Task: estimate the DFT (PBE) result for Ni.
Answer: Debye temperature from elastic wave velocities 490.3 K
When it is measured, the Debye temperature is 472 K (fcc, 0 K, from elastic constants).

Task: estimate the DFT-LDA result for Hg$_3$SeTe$_2$ (space group I-4m2, no. 119).
Answer: Debye temperature from elastic wave velocities 139.1 K

Q: What does r2SCAN meta-GGA give for L12 Pt3Fe (space group Pm-3m) (remark: not the ground state)?
A: The Debye temperature from elastic wave velocities is 302.2 K.

Task: estimate the GFN1-xTB (tight binding) result for Ag$_3$Cl$_2$Br (space group I4/mmm, no. 139).
Answer: Debye temperature from elastic wave velocities 127.3 K

Task: estimate the AM05 result for CdO (space group F-43m).
Answer: Debye temperature from elastic wave velocities 217.9 K
In the lab, CdO (Fm-3m) shows a Debye temperature of 450 K.

Task: estimate the DFT (PBEsol) result for Sc$_3$AlN$_4$ (space group Pmmm, no. 47).
Answer: Debye temperature from elastic wave velocities 927.0 K

Task: estimate the MACE-MPA-0 (machine-learned potential) result for SnGe$_9$ (space group Imm2, no. 44).
Answer: Debye temperature from elastic wave velocities 297.5 K

Task: estimate the DFT (PBEsol) result for hexagonal close-packed Mg.
Answer: Debye temperature from elastic wave velocities 392.6 K
As measured, it has a Debye temperature of 400 K (hcp).